Simulation summary

* TlAgCd2S4 (space group P222_1): DFT-HSE06 computed smallest direct band-gap energy Eg,dir 1.04 eV, computed fundamental gap including spin–orbit effects 1.04 eV
* LaNiRu (space group Imma): DFT-PBEsol E_form -0.24 eV atom⁻¹
* NiNb3F18 (space group R32): r²SCAN+rVV10 bulk modulus B 26 GPa
* Cs2MgHg2S4 (space group Ibam), P on S's site: the study of a defect (r²SCAN+rVV10, along one configuration coordinate) room-temperature linewidth of the acceptor emission band 0.47 eV, Huang–Rhys parameter S of the defect center 38.4
* BaAl2ON2 (space group Pca2_1): DFT-HSE06 computed energy band gap 2.57 eV
* Fe6Ga2BC (space group R-3m): DFT-r2SCAN E_form 0.03 eV atom⁻¹
* ScCuSb (space group F-43m), (331) face: DFT-r2SCAN surface energy σ 0.82 J m-2
* Pb4Hf9N6 (space group R-3m), (0001) face: DFT-r2SCAN vacuum work function 4.47 eV
* ordered NaIn0.5Ga0.5Te2 (space group I-42m): DFT-HSE06 computed energy band gap 1.11 eV
* ZrSi2N4 (space group R-3m): DFT-r2SCAN E_form -1.19 eV atom⁻¹
* ScAl13As14 (space group R3): r²SCAN+rVV10 bulk modulus B 76 GPa
* Mn3Fe2Ge3 (space group P63/mcm): DFT-r2SCAN maximum local magnetic moment 3.45 μB, saturation magnetization 1.55 T, absolute spin polarisation at the Fermi level 34 %, energy change from FM to the most stable non-FM ordering 34 meV per magnetic atom